{"compound": "amorphous ternary oxide containing gallium and zinc in a mole ratio of 1 to 1", "system": "Zn atom (bonded to 3 O and 1 H; to 4 O without the defect; 1.94 Å from the defect) at an O vacancy holding one H (charge +1; as H on metal; the missing O was bonded to 2 Ga and 1 Zn; nearest metals Ga at 1.8 Å, Zn at 2.1 Å, Ga at 2.8 Å, Zn at 2.9 Å and Ga at 3.2 Å)", "method": "LAK on r2SCAN geometries", "remark": "such values missed their lab check; a learned potential made the glass", "quadrupole coupling C_Q of ⁶⁷Zn [MHz]": 36.2}
{"compound": "amorphous ternary oxide containing indium and zinc in a mole ratio of 1 to 5", "system": "Zn atom (bonded to 4 O at 1.96 to 2.06 Å) (the lower in coupling of 2 such), pristine structure from quench run 4", "method": "r2SCAN with semicore states", "remark": "such values missed their lab check; a learned potential made the glass", "quadrupole coupling C_Q of ⁶⁷Zn [MHz]": 35.5}